Simulation summary

rearranged form of amorphous SiO2 with free OH, then modified (added HF: 0.7 per nm²), recoil ejection of F from the surface, kick along the outward normal to the F atom, which has 1 F-Si bond to the surface and is outermost, 1.45 nm² cell at 0 K / PBEsol on r2SCAN geometries (remark: not checked against measurements; a learned potential made the glass) / single-point removal energy of neutral F with no geometry optimization 7.39 eV
amorphous In-Zn oxide (In:Zn = 1:2), In atom (with a share of the trapped electrons; neighbours O at 2.16, 2.20, 2.21 and 2.39 Å; nearest metal Zn at 2.83 Å; 1.82 Å from the defect) at an O vacancy with one H 2.4 Å away (charge -1; as H on metal; the missing O was bonded to 2 In and 2 Zn; the metals nearest to the vacant site are In at 1.8 Å, Zn at 2.2 Å, In at 2.4 Å, Zn at 2.4 Å and Zn at 3.5 Å) / LAK ΔSCF on r2SCAN geometries (remark: not checked against measurements; a learned potential made the glass; it may ionize in a larger cell; metals trap two of the electrons, and in HSE06 such forms are almost never as stable as charge +1; without the cell's charged background, about 0.2 eV higher per unit of positive charge) / core-electron binding energy shift ΔCEBE of In 3d from the In mean in the defect-free film -0.80 eV
monoclinic HfO2 (P21/c), Si on Hf's site next to Sr on Hf's site, charge -1, spin 1/2, about C1 symmetry, nucleus: Hf with 7 O at 1.99 to 2.27 Å, 2.16 Å from the atom with the most spin / r2SCAN on HSE06 geometries (remark: this charge is never the stable one; the isotropic part lacks core polarization) / ¹⁷⁷Hf Fermi contact hyperfine interaction -17.4 MHz / axial part (A∥ − A<sub>iso</sub>)/2 of the ¹⁷⁷Hf hyperfine tensor -0.72 MHz
near-interface Si-O bond (regular, non-defective) in SiO<sub>2</sub> on polar-face Al<sub>0.25</sub>Ga<sub>0.75</sub>N, 1.4 Å into the amorphous SiO2 from interface 2, the N face, (000-1), of Al0.25Ga0.75N against SiO2, total charge 0, reaction: Si-O + H2 → Si-H + H-O / HISS (remark: one path at one site in one model; the bonds that change differ from those named; the reactants have a lower arrangement; the products have a lower arrangement; not checked against measurements) / reaction energy 1.65 eV
gaseous Ru(EtCp), name: (ethylcyclopentadienyl)ruthenium / binary-encounter-Bethe (BEB) theory on G0W0 levels//ωB97X-D3(BJ) (remark: not checked against measurements) / electron collisional ionisation rate coefficient in a Maxwellian plasma with kT_e = 2 eV 3.3e-15 m³/s / electron collisional ionisation rate coefficient in a Maxwellian plasma with kT_e = 3 eV 1.5e-14 m³/s / electron collisional ionisation rate coefficient in a Maxwellian plasma with kT_e = 5 eV 6.2e-14 m³/s / electron collisional ionisation rate coefficient in a Maxwellian plasma with kT_e = 10 eV 2.4e-13 m³/s
GaN, Pt incorporated on the Ga sublattice (Pt<sub>Ga</sub>), charge -1, 2 unpaired electrons, no free-carrier scattering, 1e20 defects/cm³, averaged over directions / HSE06 (partly with r2SCAN force constants) + T-matrix and Boltzmann transport (remark: the same calculation in r2SCAN missed its lab check on dopants that give free carriers; the defect's scattering is probably a little low; leaves out scattering by the defect's spin or reorientation) / lattice contribution to the thermal conductivity at 200 K 77.4 W m⁻¹ K⁻¹ / lattice contribution to the thermal conductivity at 400 K 54.5 W m⁻¹ K⁻¹ / lattice contribution to the thermal conductivity at 600 K 43.2 W m⁻¹ K⁻¹
NbSi2 (P6222), C40 structure, in shear on (0001) along [01-10], other stresses relaxed / r2SCAN (remark: this method missed its lab check) / ideal shear strength (first maximum of the true stress) 23.0 GPa / τ<sub>ideal</sub>/G 0.158
bare Rh(111) surface, band of the umbrella of CH3 bonded to Al (one mode per cell) at the reacting site before the step Cl* + AlMe2* → AlMe2Cl (earlier: AlMe2Cl monomer dissociates at its bond to Cl), 1.0 nm² cell / PBEsol (remark: such values missed their lab check in r2SCAN+rVV10) / harmonic wavenumber 1131 cm-1